C15 HfZn2 in Fd-3m by r²SCAN+rVV10 → net magnetization 0.34 μ_B/atom
Li4(OH)2Se in C2/m by r²SCAN+D4 (remark: or more) → effective hole mass m_h* along the direction of largest mass 50 mₑ